crystal; space group; system; theory; result
O₂₁Sr₇Ta₄V₂; R32, no. 155; bands: r2scan, kelvin: 600; r²SCAN+DMFT on the frontier bands at 600 K; instantaneous local moment along one axis by DMFT on the frontier bands 1.01 μB
MgTeTi; P3m1, no. 156; -; r²SCAN+rVV10; "largest atomic moment 1.34 μB; magnetisation 0.01 T; size of the spin polarisation at Fermi level 8 %"
LiS₂Tl; P-3m1, no. 164; -; r²SCAN+rVV10; formation energy -0.67 eV per atom
Sc6Si; P-1; -; DFT-r2SCAN; "density 3.08 g/cm³; energy above competing phases 55 meV/atom; cohesive energy 4.37 eV/atom; states at Fermi level 0.76 per eV per atom"